Simulation summary

compound; symmetry; case; functional; bonds cut per unit area of the cleavage plane [per nm²]; longitudinal stiffness coefficient C_nnnn along the plane normal n [GPa]
tantalum(III) nitride (TaN); P6̄m2, #187; cleavage fracture on (112̄0) planes, WC-type, cleaved between atomic planes spaced 1.47 Å apart, both surfaces Ta/N-terminated; r2SCAN; 27.3; 677